Computed values

V_O with 2 N substituting for 2 adjacent O, near the amorphous SiO2/amorphous InGaZnO4 interface (at a depth of 2.2 Å in amorphous InGaZnO4 from interface 1) was studied in HSE06 (remark: one site in one model; the glass itself may hold the carrier; this method missed its lab check), where its transition level above valence band of amorphous InGaZnO4 (+1/0) equals 1.63 eV.